When tetragonal magnesium difluoride (starting from orthorhombic Pnnm) is calculated with r2SCAN meta-GGA, the ΔE relative to the rutile structure is 0.00 meV atom⁻¹.
When magnesium dihydride (MgH2) in Fm-3m is calculated with SCAN (remark: doubtful: it includes the strain energy of another functional's geometry), the ΔE relative to the rutile structure is 110.4 meV atom⁻¹.